When TaW3S8 (space group Cm, no. 8) is calculated with PBE+D3(BJ) (remark: doubtful), the density of states within about 0.4 eV of the Fermi energy is 0.229 states/eV per atom.
We ran HSE06@PBE on a (11-20) slab of MgCdSe2 (space group P3m1, no. 156) (8.6 Å film) and found that its theoretical E_gap is 2.84 eV.
We ran r2SCAN meta-GGA on a (001) slab of rock-salt lead telluride (16.1 Å film) (remark: doubtful: it includes the strain energy of another functional's geometry) and found that its surface formation energy is 0.22 J/m^2.
We ran PET-MAD-S 1.6+D3(BJ) (machine-learned potential) on Zn3Si2GeN6 (space group P31m) and found that its min. optical phonon freq. at Γ (imag. as negative) is 151.2 1/cm.
When rock-salt YN (space group Fm-3m) is calculated with PET-MAD-S 1.6 (machine-learned potential), the Voigt–Reuss–Hill shear modulus is 120.5 GPa, the E_VRH is 284.8 GPa, the elastic stiffness c11 is 309.0 GPa, the elastic stiffness c12 is 68.81 GPa, the elastic stiffness c44 is 120.8 GPa and the ν (Hill average) is 0.181.
We ran DFT-LDA on Hg3Mg3SeS5 (space group P31m) (remark: doubtful: it includes the strain energy of another functional's geometry) and found that its excess enthalpy over a mechanical mixture of P3m1 HgMgS2 and P3m1 HgMgSe2 is -3.107 meV/atom.
When a sheet of ScSb3Se2Te4 is calculated with revPBE (remark: doubtful), the EA is 3.81 eV.
We ran PBE+D3(BJ) on Bi4S3Te3 (space group P-1) and found that its unit-cell edge length a is 4.189 Å, its cell parameter along the b axis is 7.132 Å and its lattice constant c is 10.08 Å.
When HfZrTiN3 (space group P3m1, no. 156) is calculated with DFT (PBEsol), the elastic stiffness c33 is 456.4 GPa, the elastic stiffness c44 is 204.3 GPa, the ν (Hill average) is 0.243, the longitudinal sound velocity v_l (polycrystalline) is 7.421 km/s, the transverse acoustic velocity v_T in polycrystalline form is 4.326 km/s and the Debye temperature from elastic wave velocities is 645.1 K.
We ran SevenNet-l3i5 (machine-learned potential) on the (100) surface of HfZrO4 (space group I-4m2) (8.0 Å film) and found that its surface formation energy is 0.89 J/m^2.
When GeBiSbTe4 (space group P21/m, no. 11) is calculated with rev-vdW-DF2, the electron effective mass is 0.12 m0.
When neutral Vac_Hf (site 1 of 2) in Hf4ZrC5 (space group R-3m, no. 166) (30-atom cell, from the pure elements) is calculated with PET-MAD-S 1.6 (machine-learned potential), the formation energy E_f is 9.38 eV.
We ran PBEsol+U on neutral O_i in NbMoAl6 (space group P4/mmm, no. 123) (32-atom cell) (remark: doubtful) and found that its density of states within about 0.4 eV of the Fermi energy is 0.341 states/eV per atom.
We ran r2SCAN meta-GGA on a neutral Si vacancy (site 3 of 3) in Nb3WSi8 (space group Immm) (36-atom cell) and found that its density of states within about 0.4 eV of the Fermi energy is 0.340 states/eV per atom.
We ran SevenNet-0 (machine-learned potential) on neutral O_i in Hf3CN2 (space group I4/mmm, no. 139) (30-atom cell, from the pure elements) and found that its formation energy E_f is -0.46 eV.
When lithium sulfide (space group Immm, no. 71) (under +3.6% of biaxial strain in the (110) plane) is calculated with HSEsol, the theoretical widest band gap in the vicinity of the Fermi level is 4.118 eV and the theoretical E_LUMO − E_HOMO is 4.118 eV.
When a (110) slab of CsCl-type CoFe (4.0 Å film) is calculated with DFT (PBE), the electron work function is 4.44 eV.
When a (110) slab of zinc-blende ZnS (11.4 Å film) is calculated with DFT (PBEsol), the ⟨d_NN⟩ is 2.279 Å, the vertical distance between the film's topmost and bottommost nuclei is 9.778 Å and the minimum interatomic distance is 2.246 Å.
When Br_Se in a sheet of tin diselenide (7.14% Br) is calculated with DFT (PBE), the out-of-plane distance between the outermost atoms is 3.389 Å, the mean distance between the dopant and its 3 nearest neighbours is 2.982 Å and the relative change in area per atom is 0.943 %.
When a (11-20) slab of AgCuAl3 (space group P3m1, no. 156) (8.4 Å film) is calculated with DFT (PBEsol), the surface formation energy is 0.96 J/m^2.
When InGa3C3 (space group P-6m2) is calculated with PET-OMat-S (machine-learned potential), the bulk elastic modulus is 110 GPa.
When the (010) surface of Ge5Si (space group Imm2) (12.1 Å film, hydrogen-capped) is calculated with optB88-vdW, the EA is 3.88 eV.
We ran DFT (PBE) on Li4CdP2 (space group R-3m) and found that its bulk elastic modulus is 34 GPa.
When a (11-20) slab of hexagonal yttrium oxide (space group P-3m1, no. 164) (3.7 Å film) is calculated with HSE06@PBE, the theoretical E_g^dir is 4.533 eV. As measured, bulk Y2O3 (Ia-3) has a band gap of 5.6 eV (approximate).
When PtPdSe2S2 (space group P21/c, no. 14) is calculated with PET-MAD-S 1.6 (machine-learned potential) (remark: doubtful: it relaxed to a cell whose proportions differ from the given one's by over 8%; without LO-TO splitting), the ω_max(Γ) is 441 1/cm.
We ran DFT (PBEsol) on Si4CGe3 (space group R3m, no. 160) and found that its unit-cell edge length a is 3.719 Å and its lattice constant c is 36.81 Å.
We ran DFT (PBE) on NaAlSSe (space group R3m, no. 160) (remark: doubtful: it includes the strain energy of another functional's geometry) and found that its ΔH_f is -1.05 eV/atom.
We ran DFT (PBE) on the (100) surface of Ru2GaP (space group P21) (9.5 Å film) and found that its electron work function is 4.53 eV.
When a (100) slab of WMoN2 (space group Imm2, no. 44) (4.3 Å film) is calculated with DFT (PBEsol), the density of states within about 0.2 eV of the Fermi energy is 0.668 states/eV per atom.
When I_Te in zirconium ditelluride (space group P-3m1, no. 164) (under +1% of biaxial strain in the (0001) plane, 25% I) is calculated with DFT-LDA, the density of states within about 0.4 eV of the Fermi energy is 0.472 states/eV per atom.
We ran r2SCAN meta-GGA on a (11-20) slab of InGa2As2Sb (space group P3m1, no. 156) (6.4 Å film) and found that its valence band maximum below the vacuum level is 5.13 eV.
We ran DFT (PBE) on a (11-20) slab of Mg4SeTe3 (space group P3m1, no. 156) (6.8 Å film) and found that its EA is 3.21 eV.